Q: What does r2SCAN+rVV10 on rescaled r2SCAN geometries give for O_i in WC (P-6m2, No. 187) (O absorbed from O2 gas into its preferred site, coordinated to 3 W and 6 C) (remark: not checked against measurements)?
A: The heat of solution without zero-point correction is 1.92 eV and the solution energy including r2SCAN zero-point energy is 2.01 eV.